First-principles data

Task: estimate the PBE+D3(BJ) result for MoReS₃Te (P3m1) (at 0.5 GPa).
Answer: volume 18.8 Å³ per atom

Q: What does PET-OMAD-S (machine-learned potential) give for Na₂MgGeO₄ (C2/m) (-1.5% biaxial strain in the (001) plane)?
A: The total energy per atom referenced to zero strain is 3.784 meV atom⁻¹ and the average in-plane stress (σ_xx + σ_yy)/2 (tensile > 0) is -4.047 GPa.

Q: What does GGA-PBEsol give for Ba₃ZrTi₂O₉ (P4/mmm) (-3.6% biaxial strain in the (001) plane, other dimensions held)?
A: The mean distance to the closest neighbouring atom is 2.115 Å, the shortest center-to-vertex distance in the Ti coordination polyhedron is 1.942 Å and the largest Ti–ligand distance in the first coordination shell is 1.966 Å.

Q: What does HSE give for a 2D sheet of GeSb₂STe₃?
A: The calculated energy gap is 0.51 eV.

Task: estimate the rigid-ion Morse (force field) result for ZrGe₃O₈ (P2/c) (P2/c order with 25% unlike pairs).
Answer: relative energy vs. C222 ordering 1.617 meV atom⁻¹

Task: estimate the PBE+D3(BJ) result for WSeTe (P6̄m2) (+3% biaxial strain in the (0001) plane, other dimensions held).
Answer: total energy per atom referenced to zero strain 23.13 meV atom⁻¹ and average in-plane stress (σ_xx + σ_yy)/2 (tensile > 0) 5.342 GPa

Q: What does optB88-vdW give for tetragonal BaFe2As2 (I4/mmm) (-1.6% uniaxial strain along [001])?
A: The calculated energy gap is 0.00 eV.
In experiments on unstrained BaFe2As2 (phase not stated), the band gap is 0 eV (a metal, no gap).

Q: What does r²SCAN give for YLu2ScO6 (R3) (-0.5% biaxial strain in the (11-20) plane)?
A: The calculated energy gap is 4.65 eV.

Q: What does r²SCAN give for Sr₂ZrHfO₆ (P4/mmm) (at 8 GPa)?
A: The unit-cell edge length a is 4.070 Å, the length of lattice vector c is 8.142 Å, the theoretical density is 6.660 g cm⁻³, the mean distance to the closest neighbouring atom is 2.198 Å, the shortest center-to-vertex distance in the Zr coordination polyhedron is 2.035 Å and the largest Zr–ligand distance in the first coordination shell is 2.050 Å.

Q: What does GW (G0W0 from PBE) give for c-BP?
A: The calculated energy gap is 1.94 eV.
In experiments on BP (F-43m), the band gap is 2.1 eV (zincblende, 300 K).

Q: What does PBE+D3(BJ) give for BeBrF (Ima2)?
A: The calculated energy gap is 5.24 eV.

Task: estimate the GGA-PBEsol result for SiGeO₄ (I4₁md) (remark: without LO-TO splitting).
Answer: highest optical phonon frequency at Γ 878 cm^-1

Task: estimate the HSEsol result for HfZrS₂Se₂ (P3̄m1) (+2% biaxial strain in the (0001) plane, other dimensions held).
Answer: calculated energy gap 0.96 eV

Task: estimate the GGA-PBEsol result for Hg4Sb (R-3m) (at 3 GPa).
Answer: volume 22.9 Å³ per atom

Task: estimate the PBE+D3(BJ) result for In2AlPAs2 (Cm) (at 8 GPa).
Answer: hole effective mass (harmonic mean over directions) 0.185 m₀

Task: estimate the GGA-PBE result for ScGa₂AlO₆ (R3) (remark: doubtful: it includes the strain energy of another functional's geometry).
Answer: enthalpy of formation -2.47 eV per atom

Q: What does GGA-PBE give for Ru₂CTe (Pmn2₁) (+0.8% biaxial strain in the (001) plane)?
A: The unit-cell edge length a is 3.068 Å, the length of lattice vector b is 7.535 Å, the length of lattice vector c is 5.441 Å, the theoretical density is 9.022 g cm⁻³, the mean distance to the closest neighbouring atom is 2.157 Å and the shortest center-to-vertex distance in the Te coordination polyhedron is 2.651 Å.

Task: estimate the SevenNet-l3i5 (machine-learned potential) result for Hg₂Be₂S₃Se (P3m1).
Answer: C44 19.00 GPa, VRH Poisson's ratio 0.341, polycrystalline P-wave velocity 3.871 km s⁻¹, S-wave velocity of the polycrystalline material 1.901 km s⁻¹ and Debye temperature derived from elastic moduli 230.2 K

Q: What does DFT-LDA give for Hf₃MoN₄ (Imm2)?
A: The density of states within about 0.2 eV of the Fermi energy is 0.336 states/eV per atom.

Q: What does r2SCAN+SOC give for Ti₂Ir₃Pt₃B₂ (P4mm) (at 6 GPa)?
A: The density of states within about 0.2 eV of the Fermi energy is 0.458 states/eV per atom.

Q: What does r²SCAN give for FeIr₃ (Pm3̄m) (remark: not the ground state)?
A: The calculated energy gap is 0.00 eV.

Task: estimate the GGA-PBEsol result for WMoN₂ (Cc) (+1.5% biaxial strain in the (010) plane).
Answer: density of states within about 0.4 eV of the Fermi energy 0.409 states/eV per atom, total energy per atom referenced to zero strain 9.994 meV atom⁻¹ and average in-plane stress (σ_xx + σ_yy)/2 (tensile > 0) 10.75 GPa

Q: What does GGA-PBEsol give for Au₂PbP₂ (Cmcm)?
A: The density of states within about 0.2 eV of the Fermi energy is 0.330 states/eV per atom.

Task: estimate the r2SCAN+rVV10 result for Na₂TaNbO₆ (R3).
Answer: calculated minimum direct band gap 3.246 eV